Within r2SCAN+D3(BJ), W<sub>2</sub>SeTe<sub>3</sub> (Pm) is found to have a smallest first-neighbour distance of tungsten of 2.516 Å and a longest W bond length in the first coordination shell of 2.843 Å.

WTa<sub>6</sub> (C2/m) was studied in r²SCAN, where its smallest first-neighbour distance of tungsten equals 2.782 Å and its longest W bond length in the first coordination shell equals 2.805 Å.

W3MoSe4Te4 (Pm) was studied in r2SCAN+D3(BJ), where its smallest first-neighbour distance of tungsten equals 2.509 Å and its longest W bond length in the first coordination shell equals 2.893 Å.

WTiZr<sub>2</sub>Si<sub>4</sub> (Pm) was studied in r²SCAN, where its smallest first-neighbour distance of tungsten equals 2.584 Å and its longest W bond length in the first coordination shell equals 2.813 Å.

Within r2SCAN+D3(BJ), W<sub>4</sub>Te<sub>7</sub>S (Pm) is found to have a smallest first-neighbour distance of tungsten of 2.511 Å and a longest W bond length in the first coordination shell of 2.909 Å.

WNb2Ge2Si4 (C2/m) was studied in r²SCAN, where its smallest first-neighbour distance of tungsten equals 2.654 Å and its longest W bond length in the first coordination shell equals 2.732 Å.

Within HSE06+D3, Mo<sub>2</sub>W<sub>2</sub>S<sub>2</sub>Te<sub>5</sub>Se (Cm) is found to have a smallest first-neighbour distance of tungsten of 2.400 Å and a longest W bond length in the first coordination shell of 2.706 Å.

Within PBEsol, wolframite-type magnesium tungsten oxide is found to have a smallest first-neighbour distance of tungsten of 1.804 Å and a longest W bond length in the first coordination shell of 2.122 Å.

Within PBEsol, WO3 (P21/c) is found to have a smallest first-neighbour distance of tungsten of 1.785 Å and a longest W bond length in the first coordination shell of 2.103 Å.